crystal	system	functional	remark	minimum Si–O bond length [angstrom]	largest bonded Si–O distance [angstrom]	interatomic distance of the Si-O bond (substrate to adsorbate) [angstrom]
amorphous SiO2 with 4.1 Si-CH3 per nm²	surface Si atom (bonded to 3 O, and to O of the adsorbate; 1.5 Å below the adsorbate-free surface's top heavy atom) beside reacted O2 (turned into CH3O2 (with CH3 from the slab, on Si)), coverage 0.69 per nm²	r2SCAN+rVV10	one small patch, and a learned potential made the glass; other products may be lower	1.61	1.65	1.66